Simulation summary

At the rev-vdW-DF2 level, a Fe cluster of 3 atoms on the Si(111) surface, each top Si site bearing a single CH3 (lowest-lying isomer found, unreacted with the support) (remark: the same calculation in r2SCAN+rVV10 missed its lab check; may include a change of the surface itself; an atom lies within the surface; the lowest form lies wholly beneath the top layer; the flat form isn't level) shows a binding energy per atom relative to isolated adatoms (positive = bound) of 0.26 eV and a binding energy of one atom to the rest of the adsorbed cluster, relative to an isolated adatom (positive if bound) of 0.54 eV.